DFT results

Te_Ge or Te_Si substitutional defect at the NiSi0.5Ge0.5(10-1)/Si0.5Ge0.5(111) interface, sheet concentration of 1.88×10¹⁴ atoms/cm² by HSE06 (remark: an idealized interface; the same calculation in r2SCAN failed its lab check) → Schottky barrier height for electrons, φ_Bn 0.42 eV, barrier height for hole injection from the contact 0.50 eV
paratellurite-structured TeO2(101)–Au(001) interface by r2SCAN+rVV10 with HSE06 band edges → barrier height Φ_Bn 1.68 eV
Na2HgO2(001) [I4/mmm] with a PtSi(011) [Pnma] overlayer by r2SCAN+rVV10 with HSE06 band edges (remark: this method failed a lab check: a barrier's change between two metals on one substrate) → barrier height Φ_Bn 1.79 eV, barrier height Φ_Bp 1.01 eV
SiO2(100) (rutile type)–Pd(001) interface by r2SCAN+rVV10 with HSE06 band edges → barrier height Φ_Bn 2.60 eV; vs experimental value: Pd on SiO2 (amorphous): Schottky barrier for electrons 4.2 eV (film)